DFT results

reduced-density amorphous InGaZnO4 (ρ = 5.24 g cm⁻³), O atom (bonded to 2 Ga and 1 Zn; 3.78 Å from the defect) at interstitial H (charge +1; as a hydroxyl; nearest metals In at 2.6 Å, In at 2.7 Å, Ga at 3.0 Å, Ga at 3.1 Å and Zn at 3.1 Å) by r²SCAN (remark: not checked against measurements; a learned potential made the glass; without the cell's charged background, about 0.2 eV higher per unit of positive charge; with the core hole its sign may differ) => initial-state chemical shift of the O 1s binding energy from its mean in the defect-free film 0.03 eV, O 1s binding energy shift without final-state effects, relative to the same atom in the absence of the defect 0.03 eV